Formula	Space group	System	experiment	Functional	Remark	Surface energy per unit area [J m-2]
Co$_{3}$FeY$_{2}$ (10$\bar{1}$0)	P6$_{3}$/mmc, No. 194	13.2 Å thick layer	-	SevenNet-l3i5 (machine-learned potential)	-	1.0
Sn$_{2}$Pd$_{4}$La (100)	P4$_{2}$/mnm, No. 136	12.0 Å thick layer	-	r2SCAN	doubtful: it includes the strain energy of another functional's geometry	1.4
GaFe$_{2}$Ti (110)	Fm$\bar{3}$m, No. 225	8.1 Å thick layer	-	PET-OMat-S (machine-learned potential)	-	2.2
Ti$_{2}$HfScSb$_{2}$ (100)	I4mm, No. 107	9.9 Å thick layer	-	HSE06	doubtful: it includes the strain energy of another functional's geometry	1.7
V4Ru4Ir5	I4/m	(100) surface, 9.7 Å film	-	HSE06	doubtful: it includes the strain energy of another functional's geometry	3.4
La3CoBi	I4/mcm	(100) surface, 3.7 Å film	-	PBEsol	-	1.0
epsilon-Ti2N	P42/mnm	(110) surface, 13.9 Å film	-	PET-OMAD-S (machine-learned potential)	-	2.3
Sc$_{6}$SeS$_{5}$ (010)	C2/m, No. 12	16.5 Å thick layer	-	PBEsol	-	1.2
CoRuLaB$_{2}$ (100)	I$\bar{4}$m2, No. 119	7.5 Å thick layer	-	HISS+SOC	doubtful: it includes the strain energy of another functional's geometry	2.4
Fe$_{4}$Mn (0001)	R$\bar{3}$m, No. 166	4.0 Å thick layer	-	PBEsol	-	3.2
Ni$_{2}$Co$_{4}$Ru (100)	I4mm, No. 107	3.8 Å thick layer	-	PBEsol	-	2.9
NbPt2	Immm	(110) surface, 6.8 Å film	-	r2SCAN	-	1.9
SnPd$_{6}$Mg$_{5}$ (001)	P2/m, No. 10	6.6 Å thick layer	-	r2SCAN+rVV10	-	1.4
GaRh$_{2}$Sc$_{4}$ (0001)	R$\bar{3}$m, No. 166	7.3 Å thick layer	-	PBEsol	-	1.1
AgAuCaSr (110)	F$\bar{4}$3m, No. 216	10.5 Å thick layer	-	MS0	doubtful: it includes the strain energy of another functional's geometry	0.5
Mo$_{2}$V (001)	I4/mmm, No. 139	4.6 Å thick layer	-	rev-vdW-DF2	doubtful: it includes the strain energy of another functional's geometry	3.7
Sc5GeS4	I4/m	(001) surface, 10.4 Å film	-	WC	doubtful: it includes the strain energy of another functional's geometry	0.7
GaAs	P42/mnm	(100) surface, 6.9 Å film	GaAs (F-43m): surface energy 0.76 J/m² ((110) face, fracture surface energy)	LDA	doubtful: it includes the strain energy of another functional's geometry	0.5
Ti5Ir6Zn	Immm	(001) surface, 12.3 Å film	-	PET-OMat-S (machine-learned potential)	-	2.3
NiMoB$_{2}$ (110)	P2$_{1}$/m, No. 11	11.6 Å thick layer	-	LDA	doubtful: it includes the strain energy of another functional's geometry	3.3
Nb$_{3}$TiCN$_{3}$ (11$\bar{2}$0)	R3m, No. 160	7.7 Å thick layer	-	optB88-vdW	doubtful: it includes the strain energy of another functional's geometry	2.7
tetragonal TlS	I4/mcm	(100) surface, 11.5 Å film	-	r2SCAN	-	0.2
In$_{5}$Zr$_{4}$Sc (110)	P4/mmm, No. 123	8.8 Å thick layer	-	PBEsol	-	1.4
MoNb (110)	Pm$\bar{3}$m, No. 221	11.3 Å thick layer	-	PBEsol	-	2.9